Calculated properties

Q: What does r²SCAN give for a (110) slab of TiO2-II (space group No. 60) (outermost layer O, subsurface Ti)?
A: The surface energy is 1.21 J/m².
In the lab, TiO2 (rutile, P42/mnm) shows a mean surface energy of 2.2 J/m² (surface enthalpy).

Task: estimate the r²SCAN result for a (111) slab of B2 TiRh (outermost layer a half-occupied layer of Rh, subsurface Ti).
Answer: work function 3.84 eV